- subsurface H interstitial in Mo(110), weakest-bound of 8 H_ads per cell (14.3 nm⁻²) taken to its lowest-energy site with depth between 2.15 and 4.3 Å, the rest remaining H_ads: r2SCAN+rVV10 on rescaled rev-vdW-DF2 geometries (remark: the same calculation in rev-vdW-DF2 missed its lab check on pure metals) energy relative to adsorbed H 1.27 eV